DFT results

Formula, Symmetry, Case, experiment, Functional, Remark, Result
2H-SiGe, -, "(10-10)-oriented surface, 6.8 Å layer with hydrogen surface passivation", -, PBEsol, -, slab thickness between the outermost non-H nuclei 4.451 Å; minimum pair distance r_min (H atoms omitted) 2.391 Å
GaAlO3, -, "mercury at the gallium position in a sheet, on 1 of 7 sublattice sites", -, PBEsol+D3(BJ), -, calculated widest gap in the density of states around E_F 1.757 eV; calculated energy of the lowest unoccupied state relative to the highest occupied state 0.000 eV
RuCoAl2, "P4/mmm, tetragonal", "(110)-oriented surface, d_slab = 6.2 Å", -, r2SCAN, -, magnetic moment per atom 0.19 μ_B/atom
Nb4CoP, P4/mcc, "neutral Co vacancy, 24-atom cell", -, PBE, -, density of electronic states g(E) within roughly 0.4 eV on either side of the Fermi level 0.972 states/eV per atom
Ga2SeS, "P-3m1, trigonal", "nanosheet, thickness of 3 layers", -, PBE+D3(BJ), -, cleavage energy E_cl 0.30 J/m²
SnHfGe2, "R3m, rhombohedral", "(11-20)-oriented surface, d_slab = 8.7 Å", -, PBE, "doubtful: the cells may differ in a second way, such as a distortion that only some of them made, so their differences needn't come from the stated change", average nearest-neighbor distance ⟨d_NN⟩ 2.729 Å; film thickness (nucleus to nucleus) 4.635 Å; smallest interatomic separation 2.560 Å
B1 aluminium nitride, -, "(110)-oriented surface, d_slab = 21.5 Å", "bulk AlN (adamantine, P63mc): band gap = 6.2 eV (300 K)", LAK, -, calculated E_g 1.75 eV
In3AlO6, R3, "Si substituting for Al, 1 in 4", -, PBE, -, substitutional energy 1.73 eV
PbGeSSe, Pmn21, "(100) surface, 8.1 Å film", -, PBEsol, -, electron affinity 3.81 eV
TiSnSSe3, Cm, "sheet, 3 layers", -, PBE+D3(BJ), -, density of electronic states g(E) within roughly 0.2 eV on either side of the Fermi level 0.233 states/eV per atom
CsKSBr3I3, "R3m, rhombohedral", -, -, LDA, -, formation energy from the elements -1.12 eV per atom
ThRh2, "P6_3/mmc, hexagonal", -, "a = 4.629, c = 5.849 Å (Ni2In type)", r2SCAN, -, lattice constant a 4.704 Å; unit cell dimension c 5.927 Å; density 12.80 g cm⁻³; average nearest-neighbor distance ⟨d_NN⟩ 2.798 Å; smallest interatomic separation 2.716 Å
InGaBi2, P-4m2, -, -, PBEsol, doubtful, density of electronic states g(E) within roughly 0.2 eV on either side of the Fermi level 0.244 states/eV per atom
gold, -, "(111)-oriented surface, d_slab = 9.5 Å", "Au (fcc, Fm-3m): mean surface energy = 1.4 J/m²", PBE, doubtful: it includes the strain energy of another functional's geometry, γ_surf 0.71 J/m²
ZrSnGeSiO8, "P-1, triclinic", -, -, r2SCAN, doubtful: the cell and its end members may not have kept one structure, ΔE_mix vs. P-1 SnGe2SiO8 and P-1 Zr2SnSiO8 3.616 meV/atom
CaF2-type nickel disilicide, -, "(111)-oriented surface, d_slab = 18.7 Å", -, PET-MAD-S 1.6 (machine-learned potential), -, γ_surf 1.26 J/m²
MoAlB MAB phase, Cmcm, "(001) surface, 7.7 Å film", -, LDA, -, work function Φ 4.62 eV
Hf3ZrS2Se4Te2, -, nanosheet, -, PBEsol, doubtful, work function Φ 5.03 eV
LiHg3, P63/mmc, "In substituting for Li, under +1.2% of biaxial strain in the (0001) plane, 1 in 6", -, optB88-vdW, doubtful: it includes the strain energy of another functional's geometry, substitutional energy 1.19 eV
PtAl2, -, "(110) film, about 8 Å thick", -, WC, -, density of electronic states g(E) within roughly 0.2 eV on either side of the Fermi level 0.436 states/eV per atom
BaPd2PSb, "P4mm, tetragonal", -, -, PBEsol, -, mean atomic volume 22.6 Å³ per atom
nickel, -, "copper at a substitutional site, on 1 of 27 sublattice sites", -, MACE-MPA-0 (machine-learned potential), -, substitutional energy 0.19 eV
wurtzite BP, P63mc, -, "BP (cubic, F-43m): formation enthalpy = -27.6 kcal/mol (298 K)", PBE, -, formation energy from the elements -0.42 eV per atom
Fe12Pt2SiGe, "I4/mmm, tetragonal", -, -, PBE, -, formation energy from the elements -0.13 eV per atom
CdSnI4, "C2/m, monoclinic", -, -, rev-vdW-DF2, -, average distance from I to its 3 nearest neighbors 3.109 Å
L10 MnGa, -, "(110)-oriented surface, d_slab = 9.6 Å", -, PBE, -, average nearest-neighbor distance ⟨d_NN⟩ 2.630 Å; film thickness (nucleus to nucleus) 8.082 Å; smallest interatomic separation 2.606 Å
MgO, Fm-3m, -, "band gap = 7.8 eV (rock-salt, approximate)", LDA (VWN), -, calculated widest gap in the density of states around E_F 4.779 eV; calculated energy of the lowest unoccupied state relative to the highest occupied state 4.779 eV
Al3PAsSb, "P3m1, trigonal", "(11-20)-oriented surface, d_slab = 8.2 Å", -, HSE06+D3(BJ), -, electron affinity 4.02 eV
niobium(IV) selenide, -, "arsenic at the selenium position in a sheet, x_As = 3.12%", -, PBEsol, "doubtful: the cells may differ in a second way, such as a distortion that only some of them made, so their differences needn't come from the stated change", height difference Δz between the highest and lowest atoms 3.423 Å; mean dopant–neighbour distance over the 3 closest atoms 2.563 Å; relative change in area per atom -0.256 %
PbS, P63mc, "(10-10) surface, 7.1 Å film", PbS (Fm-3m): ionisation energy = 5 eV (photoemission threshold), PBE, -, ionization potential 5.04 eV
InGaSSe, R3m, "Pb substituting for In, 1 in 7", -, PBE+D3(BJ), -, calculated widest gap in the density of states around E_F 0.307 eV; calculated energy of the lowest unoccupied state relative to the highest occupied state 0.000 eV
CrMoN2, "P6_3/mmc, hexagonal", "(10-10)-oriented surface, d_slab = 4.8 Å", -, PBE, doubtful, work function Φ 4.68 eV